Simulation summary

GGA-PBEsol predicts that InGaP2 [P3m1, #156] has a formation energy of -0.27 eV/atom. HSE06+D3(BJ) predicts that a two-dimensional (2D) nanosheet of orthorhombic PbO (thickness 1 layer) has an ionization energy of 5.43 eV.